We ran r2SCAN+rVV10 on HgBiAs (space group R3m) and found that its average interband dielectric loss factor ε″ over the 800–2500 nm band is 10. We ran r2SCAN meta-GGA on FePt₃ (space group I4/mmm) and found that its average interband dielectric loss factor ε″ over the 800–2500 nm band is 54. We ran r2SCAN meta-GGA on RhPdSi₂ (space group Pmc2₁) and found that its average interband dielectric loss factor ε″ over the 800–2500 nm band is 13. When Y₂Ru (space group I4/mcm) is calculated with r2SCAN meta-GGA, the average interband dielectric loss factor ε″ over the 800–2500 nm band is 33. When CaSi (space group Cmcm) is calculated with r2SCAN meta-GGA, the average interband dielectric loss factor ε″ over the 800–2500 nm band is 7.9. We ran r2SCAN meta-GGA on Sc₄Ge₂O (space group I4/mmm) and found that its average interband dielectric loss factor ε″ over the 800–2500 nm band is 18. When Ag₃F₄ (space group I4/mmm) is calculated with r2SCAN meta-GGA, the average interband dielectric loss factor ε″ over the 800–2500 nm band is 2.7. We ran r2SCAN meta-GGA on Pd₂Ag₈Au (space group C2/m) and found that its average interband dielectric loss factor ε″ over the 800–2500 nm band is 14.